First-principles data

With DFT-r2SCAN, we obtain for an O atom (bonded to 2 In and 1 Ga; 2.87 Å from the defect) at an O vacancy holding one H (charge -1; as H on metal; the missing O was bonded to 1 In and 2 Ga; nearest metals Ga at 1.5 Å, Zn at 1.6 Å, Zn at 2.3 Å, Ga at 2.5 Å and Ga at 3.0 Å) in amorphous InGaZnO4 (remark: not checked against measurements; a learned potential made the glass; metals trap two of the electrons, and in HSE06 such forms are almost never as stable as charge +1; without the cell's charged background, about 0.2 eV higher per unit of positive charge; with the core hole its sign may differ) an O 1s binding energy shift without final-state effects, relative to the O average in the defect-free film of -0.17 eV and a defect-induced initial-state shift in the O 1s binding energy of the same atom of -0.36 eV.